Within MACE-MPA-0 (machine-learned potential), Ca2CuZn3 (R-3m) (remark: without LO-TO splitting) is found to have a top zone-centre optical mode of 172 cm⁻¹.

B19 MoPt (biaxial ε∥ = -2.4%, (010) plane) was studied in MEAM (force field) (remark: without LO-TO splitting), where its top zone-centre optical mode equals 395 cm⁻¹.

Within HSE03, Lu6Al2O (Fm-3m) (remark: without LO-TO splitting) is found to have a top zone-centre optical mode of 335 cm⁻¹.

Within DFT-PBEsol, CdBe3S3Se (Pmm2) (uniaxial strain ε = +1.5% along [100]) (remark: without LO-TO splitting) is found to have a top zone-centre optical mode of 603 cm⁻¹.

Within DFT-r2SCAN, Ag2CdSnSTe3 (Cm) (uniaxial strain ε = -2% along [010]) (remark: without LO-TO splitting) is found to have a top zone-centre optical mode of 295 cm⁻¹.

Rb2LiIrI6 (P-3m1) (at 2 GPa) was studied in DFT-PBEsol (remark: doubtful: two programs disagree under PBEsol; without LO-TO splitting), where its top zone-centre optical mode equals 283 cm⁻¹.

Within DFT-r2SCAN, Mg2CdZnSe4 (Amm2) (remark: without LO-TO splitting) is found to have a top zone-centre optical mode of 302 cm⁻¹.

Within PET-MAD-S 1.6 (machine-learned potential), HgGa4P4Se (R3m) (remark: without LO-TO splitting) is found to have a top zone-centre optical mode of 374 cm⁻¹.

Zn8S6SeTe (R3m) was studied in DFT-PBEsol (remark: without LO-TO splitting), where its top zone-centre optical mode equals 331 cm⁻¹.

Within DFT-r2SCAN, zinc-blende magnesium telluride (uniaxial strain ε = +0.8% along [001]) (remark: without LO-TO splitting) is found to have a top zone-centre optical mode of 239 cm⁻¹. Experiment gives unstrained MgTe (phase not stated) a zone-centre TO phonon of 235 cm⁻¹ (300 K, Raman spectroscopy).

Within DFT-PBEsol, Al2Se5 (I4/m) (uniaxial strain ε = -2% along [100]) (remark: without LO-TO splitting) is found to have a top zone-centre optical mode of 398 cm⁻¹.

Within DFT-PBEsol, MgAgSn (F-43m) (remark: without LO-TO splitting) is found to have a top zone-centre optical mode of 197 cm⁻¹.